DFT results

An In atom (bonded to 5 O; 2.68 Å from the defect) at interstitial H (charge -1; as H on metal; nearest metals Ga at 1.6 Å, In at 2.7 Å, Ga at 2.7 Å, Ga at 2.9 Å and Zn at 2.9 Å) in amorphous InGaZnO4 of low density (5.24 g/cm³) was studied in LAK on r2SCAN geometries (remark: such values missed their lab check, which had only other elements; a learned potential made the glass; usually not the lowest form at this charge), where its quadrupole coupling constant C_Q of ¹¹⁵In equals -379 MHz.